Computed values

We ran DFT (PBE) on PbSnSi4C5Ge (space group #6) and found that its formation energy referenced to the Pm phases of Sn2Si4C5Ge and Pb2Si4C5Ge is -9.300 meV/atom.